Simulation summary

Q: What does LAK with a full core hole on r²SCAN geometries give for an O atom (neighbours Ga at 1.77 Å (which has 4 O), Ga at 1.86 Å (4 O), In at 2.10 Å (5 O); 3.3 Å from the defect) at an O vacancy (charge +2; the missing O was bonded to 1 In and 2 Ga; nearest metals Ga at 2.1 Å, In at 2.2 Å, Ga at 2.4 Å, Zn at 3.0 Å and Ga at 3.0 Å) in a-InGaZnO4 model prepared by cooling at 270 K/ps (remark: such values missed their lab check; a learned potential made the glass; includes a lasting rearrangement of the glass)?
A: The O K-edge onset energy relative to that of the same atom in the defect-free cell is -0.08 eV and the O K-edge XAS centroid shift vs. the same atom in the defect-free structure is -0.13 eV.

Task: estimate the LAK with a full core hole on r²SCAN geometries result for an O atom (neighbours In at 2.04 Å (which has 5 O), In at 2.24 Å (5 O), In at 2.26 Å (6 O), In at 2.29 Å (7 O); 2.7 Å from the defect) at an O vacancy (charge 0; the missing O was bonded to 4 In; nearest metals In at 1.6 Å, In at 1.8 Å, In at 2.4 Å, In at 2.5 Å and In at 3.7 Å) in In2O3 with an amorphous structure (remark: such values missed their lab check; a learned potential made the glass).
Answer: O K-edge onset energy relative to that of the same atom in the defect-free cell -0.23 eV and O K-edge XAS centroid shift vs. the same atom in the defect-free structure 0.18 eV

Q: What does LAK with a full core hole on r²SCAN geometries give for an O atom (neighbours Zn at 1.96 Å (which has 4 O), In at 2.08 Å (6 O), In at 2.17 Å (5 O), Zn at 2.31 Å (5 O); 2.68 Å from the defect) at an O vacancy (charge 0; the missing O was bonded to 2 In and 1 Zn; nearest metals In at 1.7 Å, Zn at 1.7 Å, In at 1.8 Å, Zn at 3.4 Å and Zn at 3.5 Å) in a-In-Zn-O (cation ratio In:Zn = 1:1) (remark: such values missed their lab check; a learned potential made the glass)?
A: The O K-edge onset energy relative to that of the same atom in the defect-free cell is -0.26 eV and the O K-edge XAS centroid shift vs. the same atom in the defect-free structure is -0.08 eV.

Q: What does r²SCAN with a full core hole give for an O atom (of a hydroxyl; neighbours Ga at 1.86 Å (which has 4 O), In at 2.13 Å (5 O); H at 0.973 Å; 0.97 Å from the defect) at interstitial H (charge +1; as a hydroxyl; nearest metals Ga at 2.3 Å, Zn at 2.7 Å, In at 2.7 Å, Ga at 2.9 Å and In at 2.9 Å) in non-crystalline In–Ga–Zn oxide with [In]:[Ga]:[Zn] = 1:3:2 (remark: such values missed their lab check; a learned potential made the glass)?
A: The O K-edge onset energy relative to that of the same atom in the defect-free cell is 2.23 eV and the O K-edge XAS centroid shift vs. the same atom in the defect-free structure is 1.21 eV.

Q: What does LAK with a full core hole on r²SCAN geometries give for an O atom (of a hydroxyl; neighbours Ga at 1.86 Å (which has 4 O), Zn at 1.91 Å (4 O); H at 1.005 Å; 1.0 Å from the defect) at interstitial H (charge +1; as a hydroxyl; nearest metals Zn at 2.4 Å, Ga at 2.5 Å, Zn at 2.6 Å, Zn at 2.8 Å and Zn at 2.9 Å) in non-crystalline In–Ga–Zn oxide with [In]:[Ga]:[Zn] = 1:3:6 (remark: such values missed their lab check; a learned potential made the glass)?
A: The O K-edge onset energy relative to that of the same atom in the defect-free cell is 2.14 eV and the O K-edge XAS centroid shift vs. the same atom in the defect-free structure is 1.16 eV.

Task: estimate the r²SCAN with a full core hole result for an O atom (neighbours Zn at 1.96 Å (which has 3 O), Zn at 1.97 Å (4 O), In at 2.11 Å (5 O), In at 2.16 Å (5 O); 2.71 Å from the defect) at an O vacancy (charge 0; the missing O was bonded to 2 In and 2 Zn; nearest metals Zn at 1.7 Å, In at 1.8 Å, In at 2.0 Å, Zn at 2.4 Å and Zn at 3.1 Å) in amorphous In-Ga-Zn oxide (In:Ga:Zn = 5:1:6) (remark: such values missed their lab check; a learned potential made the glass).
Answer: O K-edge onset energy relative to that of the same atom in the defect-free cell 0.00 eV and O K-edge XAS centroid shift vs. the same atom in the defect-free structure -0.08 eV

Task: estimate the LAK with a full core hole on r²SCAN geometries result for an O atom (neighbours Zn at 1.92 Å (which has 4 O), Zn at 2.08 Å (4 O), In at 2.17 Å (6 O), In at 2.24 Å (5 O); 1.94 Å from the defect) at an O vacancy (charge +2; the missing O was bonded to 2 In and 1 Zn; nearest metals Zn at 2.0 Å, In at 2.3 Å, In at 2.6 Å, Ga at 3.2 Å and Zn at 3.3 Å) in non-crystalline In–Ga–Zn oxide with [In]:[Ga]:[Zn] = 3:1:2 (remark: such values missed their lab check; a learned potential made the glass).
Answer: O K-edge onset energy relative to that of the same atom in the defect-free cell 0.49 eV and O K-edge XAS centroid shift vs. the same atom in the defect-free structure -0.15 eV

Task: estimate the LAK with a full core hole on r²SCAN geometries result for an O atom (neighbours Ga at 1.87 Å (which has 4 O), Ga at 1.88 Å (5 O), Ga at 1.89 Å (4 O); 2.4 Å from the defect) at an O vacancy (charge 0; the missing O was bonded to 4 Ga; nearest metals Ga at 1.5 Å, Ga at 1.8 Å, Ga at 2.3 Å, Ga at 2.3 Å and Ga at 3.4 Å) in Ga2O3 with an amorphous structure (remark: such values missed their lab check; a learned potential made the glass).
Answer: O K-edge onset energy relative to that of the same atom in the defect-free cell -0.01 eV and O K-edge XAS centroid shift vs. the same atom in the defect-free structure -0.22 eV

Q: What does r²SCAN with a full core hole give for an O atom (neighbours Ga at 1.89 Å (which has 4 O), In at 2.07 Å (4 O), In at 2.30 Å (6 O); 2.07 Å from the defect) at an O vacancy (charge +2; the missing O was bonded to 4 In; nearest metals In at 2.1 Å, In at 2.2 Å, In at 2.6 Å, In at 2.9 Å and In at 3.5 Å) in non-crystalline In–Ga–Zn oxide with [In]:[Ga]:[Zn] = 2:1:1 (remark: such values missed their lab check; a learned potential made the glass)?
A: The O K-edge onset energy relative to that of the same atom in the defect-free cell is -0.61 eV and the O K-edge XAS centroid shift vs. the same atom in the defect-free structure is -0.39 eV.

Task: estimate the LAK with a full core hole on r²SCAN geometries result for an O atom (of a hydroxyl; neighbours Ga at 1.87 Å (which has 4 O), In at 2.13 Å (5 O); H at 1.001 Å; 1.0 Å from the defect) at interstitial H (charge +1; as a hydroxyl; nearest metals In at 2.5 Å, Ga at 2.5 Å, In at 2.6 Å, Ga at 3.0 Å and Ga at 3.0 Å) in non-crystalline In–Ga–Zn oxide with [In]:[Ga]:[Zn] = 1:2:1 (remark: such values missed their lab check; a learned potential made the glass; includes a lasting rearrangement of the glass).
Answer: O K-edge onset energy relative to that of the same atom in the defect-free cell 1.31 eV and O K-edge XAS centroid shift vs. the same atom in the defect-free structure 1.07 eV

Task: estimate the r²SCAN with half a core hole result for an O atom (neighbours Zn at 1.87 Å (which has 4 O), Zn at 1.92 Å (4 O), In at 2.12 Å (5 O); 3.22 Å from the defect) at an O vacancy (charge +2; the missing O was bonded to 1 In, 1 Ga and 2 Zn; nearest metals Zn at 2.4 Å, Zn at 2.4 Å, Ga at 2.6 Å, Zn at 3.3 Å and Ga at 3.4 Å) in non-crystalline In–Ga–Zn oxide with [In]:[Ga]:[Zn] = 1:1:2 (remark: such values missed their lab check; a learned potential made the glass; includes a lasting rearrangement of the glass).
Answer: O K-edge onset energy relative to that of the same atom in the defect-free cell -0.68 eV and O K-edge XAS centroid shift vs. the same atom in the defect-free structure -0.25 eV

Task: estimate the r²SCAN with a full core hole result for an O atom (neighbours Ga at 1.82 Å (which has 4 O), Zn at 2.04 Å (3 O), In at 2.10 Å (5 O); 2.38 Å from the defect) at an O vacancy (charge +2; the missing O was bonded to 2 In, 1 Ga and 1 Zn; nearest metals Zn at 1.8 Å, Ga at 2.5 Å, In at 2.6 Å, In at 2.7 Å and Zn at 3.5 Å) in amorphous In-Ga-Zn oxide (In:Ga:Zn = 4:2:3) (remark: such values missed their lab check; a learned potential made the glass; the structure isn't a minimum in HSE06).
Answer: O K-edge onset energy relative to that of the same atom in the defect-free cell 0.83 eV and O K-edge XAS centroid shift vs. the same atom in the defect-free structure 0.07 eV

Task: estimate the r²SCAN with a full core hole result for an O atom (neighbours Ga at 1.86 Å (which has 4 O), In at 2.06 Å (5 O), In at 2.17 Å (3 O); 3.22 Å from the defect) at an O vacancy (charge 0; the missing O was bonded to 3 In; nearest metals In at 1.4 Å, In at 2.1 Å, In at 2.2 Å, In at 3.2 Å and In at 3.6 Å) in non-crystalline In–Ga–Zn oxide with [In]:[Ga]:[Zn] = 10:1:1 (remark: such values missed their lab check; a learned potential made the glass).
Answer: O K-edge onset energy relative to that of the same atom in the defect-free cell -0.61 eV and O K-edge XAS centroid shift vs. the same atom in the defect-free structure -0.17 eV

Q: What does r²SCAN with half a core hole give for an O atom (of a hydroxyl; neighbours Zn at 1.97 Å (which has 5 O), In at 2.10 Å (6 O); H at 1.011 Å; 1.01 Å from the defect) at interstitial H (charge +1; as a hydroxyl; nearest metals Zn at 2.3 Å, In at 2.5 Å, Zn at 2.7 Å, Zn at 2.7 Å and Zn at 2.8 Å) in a-In-Zn-O (cation ratio In:Zn = 1:3) (remark: such values missed their lab check; a learned potential made the glass; includes a lasting rearrangement of the glass)?
A: The O K-edge onset energy relative to that of the same atom in the defect-free cell is 1.36 eV and the O K-edge XAS centroid shift vs. the same atom in the defect-free structure is 1.74 eV.

Q: What does LAK with a full core hole on r²SCAN geometries give for an O atom (neighbours Zn at 2.05 Å (which has 4 O), In at 2.15 Å (6 O), In at 2.21 Å (5 O), In at 2.27 Å (6 O); 2.4 Å from the defect) at an O vacancy (charge +2; the missing O was bonded to 4 In; nearest metals In at 2.2 Å, In at 2.4 Å, In at 2.4 Å, In at 2.4 Å and Zn at 3.6 Å) in non-crystalline In–Ga–Zn oxide with [In]:[Ga]:[Zn] = 5:1:3 (remark: such values missed their lab check; a learned potential made the glass)?
A: The O K-edge onset energy relative to that of the same atom in the defect-free cell is 0.13 eV and the O K-edge XAS centroid shift vs. the same atom in the defect-free structure is -0.36 eV.

Task: estimate the LAK with a full core hole on r²SCAN geometries result for an O atom (neighbours In at 2.05 Å (which has 4 O), In at 2.25 Å (6 O), In at 2.27 Å (6 O), Zn at 2.28 Å (4 O); 1.96 Å from the defect) at an O vacancy (charge +2; the missing O was bonded to 1 In and 3 Zn; nearest metals Zn at 1.9 Å, Zn at 2.1 Å, In at 2.2 Å, Zn at 2.5 Å and Zn at 3.6 Å) in non-crystalline In–Ga–Zn oxide with [In]:[Ga]:[Zn] = 1:1:4 (remark: such values missed their lab check; a learned potential made the glass).
Answer: O K-edge onset energy relative to that of the same atom in the defect-free cell -0.97 eV and O K-edge XAS centroid shift vs. the same atom in the defect-free structure -0.83 eV